Simulation summary

Crystal & Space group & System & Theory & Remark & Result & experiment \\
\hline
monoclinic Ti$_2$PbO$_6$ & C2/m & - & r2SCAN+U & - & formation energy -2.5 eV/atom & - \\
orthorhombic InI (indium(I) iodide) & Cmcm & - & DFT-HSE06 & - & calculated least direct gap 1.60 eV; calculated band gap with spin-orbit coupling 1.37 eV & - \\
GeS2 & P63mc & - & vdW-DF-cx & - & barrier to sliding 1.58 meV/Å²; barrier to sliding, at the harder gap if there are two 1.58 meV/Å² & - \\
orthorhombic BiMgCs & Cmcm & - & HSE06 with spin-orbit coupling & - & excess of the least direct gap over the band gap by HSE06 with spin-orbit coupling 0.00 eV; narrowing of HSE06's band gap by spin-orbit coupling 0.59 eV & - \\
monoclinic Nb$_2$Cu$_2$TlRb$_3$O$_2$Te$_6$ & P2$_1$ & Sb$_{Te}$ defect & the study of a defect (r2SCAN, against HSE06's band edges, with one trapped carrier's self-interaction removed) & - & defect's formation energy in mid-gap, under the growth that favours it 1.34 eV & - \\
triclinic Ba$_2$Mo$_2$O$_5$HF$_7$ & P1 & - & DFT-r2SCAN & - & volume 15 Å³/atom & - \\
NiAs-type palladium monotelluride & - & - & r2SCAN+rVV10 & - & net magnetic moment 0.0 μB/atom & - \\
tetragonal Cu$_5$La$_6$Sb$_8$ & I$\bar{4}$ & - & DFT-PBEsol & - & net magnetic moment 0.0 μB/atom & - \\
hexagonal Gd$_2$KH$_2$Se$_2$ (10$\bar{1}$0) & P6$_3$/mmc & - & DFT-r2SCAN & - & surface energy 0.6 J/m2 & - \\
rhombohedral SrCdO₂ & No. 166 & - & HSE06 with spin-orbit coupling where it matters, over all directions & - & mean electron effective mass 0.30 m_e & - \\
trigonal Gd$_6$O(CO$_3$)$_6$(OH)$_4$ & P3 & - & DFT-r2SCAN & - & formation energy -2.4 eV/atom & - \\
monoclinic SnRu$_2$Er$_2$ & C2/c & - & DFT-r2SCAN & - & formation energy -0.6 eV/atom & - \\
cubic SnMg$_{15}$Te$_{16}$ & I$\bar{4}$3m & H$_{i}$ defect & r2SCAN, against HSE06's band edges & - & defect's acceptor level, above the valence-band top 0.86 eV; defect's deepest level, from the nearer band edge 0.86 eV; formation energy of interstitial H⁺ at the valence-band top 1.13 eV & - \\
SnTa2O6 & C2/c & - & the RPA on formation and cohesion (on r2SCAN's orbitals) & from white Sn & formation energy by the RPA -2.69 eV per atom & - \\
monoclinic GaZn$_2$Sr$_2$LiN$_4$ & P2$_1$ & - & DFT-r2SCAN & - & shear modulus 81 GPa; Young's modulus 194 GPa & - \\
tetragonal potassium niobate (1 0 0) & - & - & DFT-r2SCAN & - & surface energy 0.9 J/m2 & - \\
CsTb7Ni4Cu12Si14Bi2 & P4/mmm & - & DFT-r2SCAN & 4f moments left out & net magnetic moment 0.0 μB/atom & - \\
monoclinic InSeCl (indium selenide chloride) & P2$_1$/c & - & DFT-HSE06 & - & calculated least direct gap 2.90 eV & - \\
Zr4W3Mo3Re2 & C2/m & (112) surface & DFT-r2SCAN & - & surface energy 3.1 J/m2 & - \\
BaSc3InN2 & P4/nmm & - & DFT-r2SCAN & - & density 4.89 g/cm³; energy above competing phases 177 meV/atom; cohesive energy 5.03 eV/atom; states at Fermi level 0.24 per eV per atom & - \\
monoclinic InCsBr$_3$ & P2$_1$/c & - & HSE06+D3 & - & net magnetic moment 0.0 μB/atom & - \\
Y8SnTa3O21 & C2 & (20-1) surface & DFT-r2SCAN & - & surface energy 1.2 J/m2 & - \\
monoclinic Nb$_6$O (1 3 1) & C2/m & - & DFT-PBEsol & - & work function 4.2 eV & - \\
rhombohedral AgAlS$_2$ (silver aluminum sulfide) & R$\bar{3}$m & - & DFT-HSE06 & - & calculated band gap 2.6 eV & AgAlS2 (chalcopyrite, I-42d): band gap = 3.13 eV \\